Q: What does scalar-relativistic ωB97M-V give for a two-atom system of uncharged Ar and Ca in free space (most stable electronic state found, E = 0 for the dissociated atoms) (remark: not checked against measurements)?
A: The potential energy of interaction with the atoms 0.2 Å apart is 7100.2 eV, the potential energy of interaction with the atoms 0.25 Å apart is 4566.3 eV, the potential energy of interaction with the atoms 0.3 Å apart is 3074.4 eV, the potential energy of interaction with the atoms 0.35 Å apart is 2110.1 eV, the potential energy of interaction with the atoms 0.4 Å apart is 1501.4 eV and the potential energy of interaction with the atoms 0.45 Å apart is 1105.8 eV.

Task: estimate the scalar-relativistic Hartree-Fock result for a two-atom system of uncharged Ag and Os in free space (most stable electronic state found, E = 0 for the dissociated atoms) (remark: not checked against measurements; lacks spin-orbit coupling, which matters here).
Answer: potential energy of interaction with the atoms 1.1 Å apart 165.1 eV, potential energy of interaction with the atoms 1.2 Å apart 106.5 eV, potential energy of interaction with the atoms 1.3 Å apart 70.26 eV, potential energy of interaction with the atoms 1.4 Å apart 47.02 eV, potential energy of interaction with the atoms 1.5 Å apart 31.84 eV and potential energy of interaction with the atoms 1.6 Å apart 21.96 eV

Task: estimate the scalar-relativistic LDA result for a two-atom system of uncharged Fe and Bi in free space (most stable electronic state found, E = 0 for the dissociated atoms) (remark: not checked against measurements).
Answer: potential energy of interaction with the atoms 0.35 Å apart 7710.4 eV, potential energy of interaction with the atoms 0.4 Å apart 5273.9 eV, potential energy of interaction with the atoms 0.45 Å apart 3734.8 eV, potential energy of interaction with the atoms 0.5 Å apart 2703.5 eV, potential energy of interaction with the atoms 0.6 Å apart 1449.6 eV and potential energy of interaction with the atoms 0.7 Å apart 812.3 eV

Q: What does scalar-relativistic Hartree-Fock give for an isolated pair of neutral Ca and Ta atoms (lowest electronic state found, relative to the separate atoms) (remark: not checked against measurements)?
A: The potential energy of interaction with the atoms 0.3 Å apart is 8337.2 eV, the potential energy of interaction with the atoms 0.35 Å apart is 5562.1 eV, the potential energy of interaction with the atoms 0.4 Å apart is 3818.7 eV, the potential energy of interaction with the atoms 0.45 Å apart is 2668.1 eV, the potential energy of interaction with the atoms 0.5 Å apart is 1909.2 eV and the potential energy of interaction with the atoms 0.6 Å apart is 1052.2 eV.

Q: What does scalar-relativistic ωB97M-V give for an isolated pair of neutral F and Cr atoms (lowest electronic state found, relative to the separate atoms) (remark: not checked against measurements)?
A: The potential energy of interaction with the atoms 0.125 Å apart is 10608.9 eV, the potential energy of interaction with the atoms 0.15 Å apart is 7711.4 eV, the potential energy of interaction with the atoms 0.2 Å apart is 4408.0 eV, the potential energy of interaction with the atoms 0.25 Å apart is 2733.0 eV, the potential energy of interaction with the atoms 0.3 Å apart is 1817.4 eV and the potential energy of interaction with the atoms 0.35 Å apart is 1275.7 eV.

Q: What does scalar-relativistic r²SCAN give for a two-atom system of uncharged Sc and Cu in free space (most stable electronic state found, E = 0 for the dissociated atoms) (remark: not checked against measurements)?
A: The potential energy of interaction with the atoms 0.5 Å apart is 1098.9 eV, the potential energy of interaction with the atoms 0.6 Å apart is 566.4 eV, the potential energy of interaction with the atoms 0.7 Å apart is 313.7 eV, the potential energy of interaction with the atoms 0.8 Å apart is 185.6 eV, the potential energy of interaction with the atoms 0.9 Å apart is 114.4 eV and the potential energy of interaction with the atoms 1 Å apart is 71.22 eV.

Task: estimate the scalar-relativistic Hartree-Fock result for a two-atom system of uncharged Nb and Au in free space (most stable electronic state found, E = 0 for the dissociated atoms) (remark: not checked against measurements).
Answer: potential energy of interaction with the atoms 0.8 Å apart 698.1 eV, potential energy of interaction with the atoms 0.9 Å apart 420.2 eV, potential energy of interaction with the atoms 1 Å apart 258.3 eV, potential energy of interaction with the atoms 1.1 Å apart 161.9 eV, potential energy of interaction with the atoms 1.2 Å apart 103.3 eV and potential energy of interaction with the atoms 1.3 Å apart 66.87 eV

Q: What does scalar-relativistic LDA give for a two-atom system of uncharged In and Te in free space (most stable electronic state found, E = 0 for the dissociated atoms) (remark: not checked against measurements)?
A: The potential energy of interaction with the atoms 0.35 Å apart is 9355.0 eV, the potential energy of interaction with the atoms 0.4 Å apart is 6518.9 eV, the potential energy of interaction with the atoms 0.45 Å apart is 4734.6 eV, the potential energy of interaction with the atoms 0.5 Å apart is 3514.5 eV, the potential energy of interaction with the atoms 0.6 Å apart is 1990.3 eV and the potential energy of interaction with the atoms 0.7 Å apart is 1158.0 eV.